Calculated properties

polar orthorhombic (Pca21) Hf0.5Zr0.5O2, (101) film at 0% biaxial strain, one quasi-random Hf16Zr16O64 cell, single domain, axis 1 the long one and 3 along the polarization as counted from fluorite
functional: r2SCAN meta-GGA
remark: not checked against measurements
elastic modulus C44: 92 GPa
elastic modulus C55: 89 GPa
elastic modulus C66: 130 GPa

polar orthorhombic (Pca21) HfO₂ with Si on 6.25% of the cation sites, single-domain (111) epitaxial film at -2% in-plane biaxial strain, single Hf₃₀Si₂O₆₄ SQS, 1 ∥ long axis, 3 ∥ polarization defined relative to the fluorite phase
functional: r2SCAN meta-GGA
remark: not checked against measurements
elastic modulus C44: 89 GPa
elastic modulus C55: 33 GPa
elastic modulus C66: 109 GPa

V,N-codoped polar orthorhombic HfO₂ (Pca2₁) with V on 3.12% of cation sites and N on 1.56% of anion sites, zero stress, single Hf₃₁VO₆₃N SQS, single domain, axis 1 ∥ long axis, axis 3 ∥ P (fluorite reference)
functional: DFT-LDA
remark: not checked against measurements
elastic modulus C44: 94 GPa
elastic modulus C55: 95 GPa
elastic modulus C66: 139 GPa

polar orthorhombic (Pca21) HfO₂ with Ce on 12.5% of the cation sites, zero stress, single Hf₂₈Ce₄O₆₄ SQS, single domain, axis 1 ∥ long axis, axis 3 ∥ P (fluorite reference)
functional: r2SCAN meta-GGA
remark: not checked against measurements
elastic modulus C44: 89 GPa
elastic modulus C55: 81 GPa
elastic modulus C66: 119 GPa

polar orthorhombic (Pca21) HfO2 with Sc on 6.25% of the cation sites, compensating vacancies on 1.56% of the O sites and uncompensated vacancies on 3.12% of the O sites, stress-free, one quasi-random Hf30Sc2O61 cell, single domain, axis 1 the long one and 3 along the polarization as counted from fluorite
functional: HSE06 hybrid DFT
remark: not checked against measurements
elastic modulus C44: 90 GPa
elastic modulus C55: 81 GPa
elastic modulus C66: 119 GPa

Sc-doped polar orthorhombic Hf₀.₅Zr₀.₅O₂ (Pca2₁) with Sc on 6.25% of cation sites and charge-compensating vacancies on 1.56% of O sites, single-domain (111) epitaxial film at +3% in-plane biaxial strain, single Hf₁₅Zr₁₅Sc₂O₆₃ SQS, 1 ∥ long axis, 3 ∥ polarization defined relative to the fluorite phase
functional: r²SCAN+rVV10
remark: not checked against measurements
elastic modulus C44: 71 GPa
elastic modulus C55: 36 GPa
elastic modulus C66: 82 GPa

polar orthorhombic (Pca21) Hf0.5Zr0.5O2 with Gd on 12.5% of the cation sites and compensating vacancies on 3.12% of the O sites, (111) film at 0% biaxial strain, one quasi-random Hf14Zr14Gd4O62 cell, single domain, axis 1 the long one and 3 along the polarization as counted from fluorite
functional: DFT-LDA
remark: not checked against measurements
elastic modulus C44: 70 GPa
elastic modulus C55: 67 GPa
elastic modulus C66: 97 GPa

polar orthorhombic (Pca21) ZrO2, (111) film at -2% biaxial strain, single domain, axis 1 the long one and 3 along the polarization as counted from fluorite
functional: DFT-LDA
remark: not checked against measurements
elastic modulus C44: 90 GPa
elastic modulus C55: 103 GPa
elastic modulus C66: 141 GPa